{"compound": "HCHO on the Al-terminated (100) surface of RuAl", "method": "RPBE//rev-vdW-DF2", "remark": "the same calculation in rev-vdW-DF2 missed its lab check", "adsorption energy (negative if bound) [eV]": -1.42, "formation energy (against CH4(g), H2O(g) and H2(g)) [eV]": 0.95}
{"compound": "a-In–Ga–Zn–O with cation ratio In:Ga:Zn = 1:3:2", "system": "Ga atom (bonded to 4 O; 3.39 Å from the defect) at interstitial H (charge -1; as H on metal; nearest metals Zn at 1.7 Å, Zn at 1.7 Å, Zn at 2.4 Å, Zn at 3.1 Å and In at 3.1 Å)", "method": "HSE06 on r2SCAN geometries", "remark": "such values missed their lab check; a learned potential made the glass; usually not the lowest form at this charge; the sign means little, as η is near 1", "quadrupole coupling C_Q of ⁷¹Ga [MHz]": 11.2}
{"compound": "Si(100)-2×1:H, with a single H on every dimer atom", "system": "reaction Si-H* + Mo(NMe2)4 → Si-Mo(NMe2)3* + HNMe2 (Mo(NMe2)4 = tetrakis(dimethylamido)molybdenum), 1.18 nm² periodic slab model", "method": "optB88-vdW//r2SCAN+rVV10", "remark": "not checked against measurements", "reaction energy (from the separated reactants to the separated products) [eV]": -0.62}
{"compound": "InGaZnO₄ (amorphous)", "system": "O atom (bonded to 1 In, 1 Ga and 1 Zn; 3.18 Å from the defect) at an O vacancy holding one H (charge -1; as H on metal; the missing O was bonded to 2 In, 1 Ga and 1 Zn; nearest metals In at 1.6 Å, In at 2.0 Å, Zn at 2.2 Å, Ga at 3.3 Å and Ga at 3.4 Å)", "method": "r2SCAN", "remark": "such values missed their lab check; a learned potential made the glass; metals trap two of the electrons, and in HSE06 such forms are almost never as stable as charge +1", "quadrupole coupling C_Q of ¹⁷O [MHz]": 5.74, "field-gradient asymmetry η": 0.29}
{"compound": "formation of [Co(C₄H₁₃N₃)(H₂O)₃]²⁺ from [Co(H₂O)₆]²⁺ and C₄H₁₃N₃ with release of 3 H₂O in aqueous solution", "system": "ligand, in any protonation state: diethylenetriamine", "method": "LC-ωPBE-D3(BJ)/SMD//B3LYP-D4 with no outer waters", "remark": "the same calculation in ωB97M-V/SMD missed its lab check; the method's mean absolute error on like measurements is 8.8 log units", "log10 of the binding constant at 25 °C": 22.6}
{"compound": "3C-SiC", "space_group": "F4̄3m", "system": "Ca substituting for Si, charge state +1, 3 unpaired electrons, free-carrier scattering neglected, defect concentration 1 × 10²⁰ cm⁻³", "method": "PBEsol (partly with r2SCAN force constants) + T-matrix and Boltzmann transport", "remark": "the same calculation in r2SCAN missed its lab check on dopants that give free carriers; the defect's scattering is probably a little low; leaves out scattering by the defect's spin or reorientation; from a small supercell, whose images affect the defect strongly", "mean phonon-defect scattering rate (2 THz) [ns⁻¹]": 2.0, "mean phonon-defect scattering rate (3 THz) [ns⁻¹]": 42, "mean phonon-defect scattering rate (4 THz) [ns⁻¹]": 420, "mean phonon-defect scattering rate (6 THz) [ns⁻¹]": 67, "mean phonon-defect scattering rate (8 THz) [ns⁻¹]": 110, "mean phonon-defect scattering rate (12 THz) [ns⁻¹]": 130}
{"compound": "amorphous SiO2 with 4.1 OH per nm²", "system": "reaction O-H* + (O)2AlCl* → (O)3Al* + HCl (later ligand exchange; following O-H* + AlCl3 → O-AlCl2* + HCl and then O-H* + O-AlCl2* → (O)2AlCl* + HCl; the grafted Al is bonded to two O and one OH of the surface), 1.45 nm² cell", "method": "transition-state theory on HSE06-D3(BJ)//r2SCAN+rVV10", "remark": "r2SCAN+rVV10 missed its lab check on barriers; one patch of a glass that a learned potential made; the products lie above the transition state", "log10 of the rate constant of crossing the barrier in s⁻¹ (100 °C)": 0.1, "log10 of the rate constant of crossing the barrier in s⁻¹ (200 °C)": 2.9, "log10 of the rate constant of crossing the barrier in s⁻¹ (300 °C)": 4.7, "log10 of the rate constant of crossing the barrier in s⁻¹ (400 °C)": 5.9}
{"compound": "InP (F-43m) with Cd on 3.12% of the In sites (6.1×10²⁰ cm⁻³)", "system": "periodic array of neutral dopants, at the undoped r2SCAN+rVV10 lattice, no spin-orbit coupling", "method": "TASK on r2SCAN geometries", "remark": "the same calculation in HSE06 missed its lab check", "rise of the absorption edge [eV]": 0.295, "optical effective mass of the holes [m_e]": 0.505, "unscreened plasma energy [eV]": 1.29}
{"compound": "bare Mo(110) surface", "system": "reaction Mo(NtBu)2(NMe2)2 → Mo(NtBu)2(NMe2)* + NMe2* (Mo(NtBu)2(NMe2)2 = bis(tert-butylimido)bis(dimethylamido)molybdenum) at a full inhibitor layer of 3-hexyne (bound by hexyne → C6H9* + ½ H2; 3.3 per nm²), 10 Pa gas pressure, 1.54 nm² cell", "method": "transition-state theory on optB88-vdW//r2SCAN+rVV10", "remark": "not checked against measurements; from a constrained structure, not a true saddle; its electronic state is in doubt; the final products' energy is unknown; with estimated vibrations", "log10 of the net rate per site in s⁻¹, ignoring competing reactions (150 °C)": -40.6, "log10 of the net rate per site in s⁻¹, ignoring competing reactions (250 °C)": -34.3, "log10 of the net rate per site in s⁻¹, ignoring competing reactions (350 °C)": -30.0}
{"compound": "dangling bond on an As atom bonded to three Ga, near the HfO₂–GaAs(110) interface", "system": "1.2 Å into the GaAs from interface 2, the lower (110) face of GaAs against HfO2, total charge 0, reaction: As• + H2 → As-H + H", "method": "r2SCAN", "remark": "one path at one site in one model; the released atom ends up bonded, not free; not checked against measurements", "forward barrier [eV]": 0.75, "reverse barrier [eV]": 0.79, "reaction energy (final less initial state) [eV]": -0.04}
{"compound": "w-AlN:Lu with Lu at 33.3% of cation sites", "system": "film orientation (0001), +2% biaxial strain, single quasi-random Al₃₂Lu₁₆N₄₈ supercell, mono-domain", "method": "r2SCAN", "remark": "not checked against measurements", "elastic constant C11 [GPa]": 265, "elastic constant C12 [GPa]": 122, "elastic constant C13 [GPa]": 120, "elastic constant C33 [GPa]": 198, "elastic constant C44 [GPa]": 102}
{"compound": "pristine Cu(111)", "system": "surface Cu atom (bonded to 9 Cu, and to F of the adsorbate; level with the adsorbate-free surface's top heavy atom; one of 3 alike) beside adsorbed atomic F, adsorbed at a surface density of 1.14 × 10¹⁴ per cm²", "method": "r2SCAN on r2SCAN+rVV10 geometries", "Bader charge of Cu (ground state) [e]": 0.18, "Bader charge of Cu (with the core hole, counting its charge) [e]": 0.67}